DFT results

- CH$_3$ on Rh(111) with 4.0 preadsorbed CHC per nm², slab cell with a surface area of 1.01 nm²: rev-vdW-DF2 (remark: the surface itself rearranges; the layer rearranges into a lower form than its reference) shortest C–Rh bond length between adsorbate and surface 2.09 Å, C–H bond length in the adsorbate 1.10 Å